First-principles data

Compound	Space group	System	Functional	Result	lab value
half-Heusler LiMgSb	F-43m, #216	-	hybrid DFT (HSE06)	calculated smallest valence-to-conduction band separation at the same k-point 2.46 eV	-
AIS (AgInS2)	R-3m, #166	-	DFT (r2SCAN)	theoretical density 5.97 g/cc; energy above the convex hull of competing phases 47 meV/atom	AgInS2 (chalcopyrite, I-42d): density = 4.97 g/cm³
Na3CuO2	Ibam, #72	temperature: 300	Boltzmann equation in PET-MAD (on a structure that the potential relaxed and DFT didn't)	isotropic average of the lattice thermal conductivity κl at 300 K from MLP-based BTE calculations 3.90 W m-1 K-1; largest eigenvalue of the κl tensor at 300 K (MLIP + BTE) 4.50 W m-1 K-1; lattice thermal conductivity along the least conductive direction at 300 K (BTE, machine-learned potential) 3.20 W m-1 K-1; lattice thermal conductivity anisotropy ratio κ_max/κ_min at 300 K (BTE, machine-learned potential) 1.39; average isotopically pure lattice thermal conductivity at 300 K (BTE, machine-learning potential) 3.90 W m-1 K-1; mode-averaged relative phonon linewidth ⟨Γ/ω⟩ (MLFF + BTE, 300 K) 3.0 %	-
YCd2In	Fm-3m, #225	-	DFT (r2SCAN)	calculated band gap Eg 0.00 eV	-
Li2BaTa2O7	I4/mmm, #139	-	DFT (r2SCAN)	ΔHf -3.03 eV per atom	-
ZnAu(CN)3	Aem2, #39	-	DFT (r2SCAN)	ΔHf 0.21 eV per atom	-
lead dihydroxide (Pb(OH)2)	Fdd2, #43	-	hybrid DFT (HSE06)	calculated band gap Eg 4.67 eV	-
ScRhPd2H2	I4/mmm, #139	-	DFT (r2SCAN)	ΔHf -0.55 eV per atom	-
calcium diazide (Ca(N3)2)	C2/m, #12	-	r2SCAN, of the electrons alone, at long wavelengths	refractive index n 1.636; birefringence Δn 0.530	-
ScZrPt2	Fm-3m, #225	-	DFT (r2SCAN)	theoretical density 11.98 g/cc; energy above the convex hull of competing phases 123 meV/atom; atomization energy per atom 6.41 eV per atom; D(EF) 0.83 per eV per atom	-
ScPtSn	Pnma	-	DFT (r2SCAN)	theoretical density 9.98 g/cc; energy above the convex hull of competing phases 83 meV/atom; atomization energy per atom 5.32 eV per atom; D(EF) 0.48 per eV per atom	-
SrCu	P6_3/mmc, #194	-	DFT-PBEsol	ΔHf -0.07 eV per atom	-
ThSn2	Cmcm	-	DFT (r2SCAN)	theoretical density 9.09 g/cc; energy above the convex hull of competing phases -52 meV/atom; atomization energy per atom 4.74 eV per atom; D(EF) 0.35 per eV per atom	-
CaPbTi2O6	Cmc2_1, #36	-	DFT (r2SCAN)	theoretical density 6.12 g/cc; energy above the convex hull of competing phases 31 meV/atom; atomization energy per atom 6.10 eV per atom	-
PdBiSb	P213	-	linear response in PBEsol	electron-phonon coupling constant λ 0.39	-
NaLiCu2Te2	P-4m2, #115	-	hybrid DFT (HSE06)	calculated smallest valence-to-conduction band separation at the same k-point 1.72 eV; theoretical density 5.53 g/cc	-
HfCuGeAs	P4/nmm	-	DFT (r2SCAN)	magnetic moment per atom 0.00 μ_B/atom	-
B2 YAg	-	-	linear response in PBEsol	electron-phonon coupling constant λ 0.33	-
bismuth oxide iodate (BiO(IO3))	P2_1, #4	-	DFT (r2SCAN)	magnetic moment per atom 0.00 μ_B/atom	-
Ag2AlBS4	Pc, #7	-	hybrid DFT (HSE06)	calculated band gap Eg 3.49 eV	-
CdCl2-type cadmium(II) bromide	-	-	r2SCAN+rVV10	minimum optical phonon frequency at q = 0 81 cm⁻¹; maximum zone-center phonon frequency with LO-TO splitting 183 cm⁻¹; smallest principal static dielectric constant 4.28	-
LiSb2	Fm-3m	-	DFT (r2SCAN)	Raman shift of the strongest line above 50 cm⁻¹ 104 cm⁻¹; highest zone-centre vibrational wavenumber excluding the longitudinal-optical (LO) shift 307 cm⁻¹	-
caesium tetrachlorogallate (CsGaCl4)	Pnma, #62	-	hybrid DFT (HSE06)	calculated band gap Eg 6.14 eV	-
LiTcGa2	I4/mmm, #139	-	phonons alone in PBEsol, at 300 K	electron mean free path at 300 K 22.1 nm	-